{"compound": "ScBiO2Te", "space_group": "I4mm", "method": "DFT-PBE", "theoretical electronic band gap [eV]": 0.69}